Calculated properties

- complex formed between RhH(CO)4 and NH2 prior to the gas-phase abstraction yielding Rh(CO)4 and NH3, S = 1/2: ωB97X-D3(BJ) entropy with respect to the infinitely separated reactants (298 K, 1 bar) -102.9 J/(mol K), Hirshfeld partial charge summed over the first reactant's atoms 0.01 e, total spin population on the atoms of the first reactant 0.04